Calculated properties

compound & space group & system & functional & remark & result \\
\hline
BaRhAl2 & R-3m & - & r2SCAN-L & - & electronic DOS in a window of about ±0.2 eV centered on the Fermi energy 0.737 states/eV per atom; average Fermi velocity 4.846 10⁵ m/s \\
TiMoN & Pmn2_1 & - & HSE06 hybrid DFT & - & electronic DOS in a window of about ±0.2 eV centered on the Fermi energy 0.402 states/eV per atom \\
SnZn3Te4 & P-43m & - & mBEEF & - & electronic DOS in a window of about ±0.2 eV centered on the Fermi energy 0.146 states/eV per atom \\
Cu3S2 & R32 & - & HSE06 hybrid DFT & doubtful: the average over energy may be far from the value at the Fermi level itself, and can even change the other way & electronic DOS in a window of about ±0.2 eV centered on the Fermi energy 0.820 states/eV per atom \\
PdO2F & C222_1 & cell parameters taken from NiO2F & DFT (PBEsol) & - & electronic DOS in a window of about ±0.2 eV centered on the Fermi energy 0.384 states/eV per atom \\
TaRuRhCu & Pmmm & - & LDA (VWN) & - & electronic DOS in a window of about ±0.2 eV centered on the Fermi energy 0.927 states/eV per atom; average Fermi velocity 2.718 10⁵ m/s \\
CaRu2Sb2 & I4/mmm & - & WC+SOC & - & electronic DOS in a window of about ±0.2 eV centered on the Fermi energy 0.364 states/eV per atom \\
LaIrGe2Sn & I4mm & - & DFT (PBEsol) & - & electronic DOS in a window of about ±0.2 eV centered on the Fermi energy 0.365 states/eV per atom; G_H 39.34 GPa; polycrystalline Young's modulus (Hill) 105.2 GPa; C11 172.6 GPa; C12 77.52 GPa; C13 76.14 GPa \\
Zr4PdAg & I422 & - & DFT-LDA & - & electronic DOS in a window of about ±0.2 eV centered on the Fermi energy 1.155 states/eV per atom \\
NbPt6Sn & P4/mmm & - & HSE06 hybrid DFT & - & electronic DOS in a window of about ±0.2 eV centered on the Fermi energy 0.464 states/eV per atom \\
TaCoCuAl & Pmm2 & - & SOGGA & - & electronic DOS in a window of about ±0.2 eV centered on the Fermi energy 0.687 states/eV per atom; average Fermi velocity 3.142 10⁵ m/s \\
MgPt6Zn & Fm-3m & - & r2SCAN meta-GGA & doubtful & electronic DOS in a window of about ±0.2 eV centered on the Fermi energy 0.881 states/eV per atom \\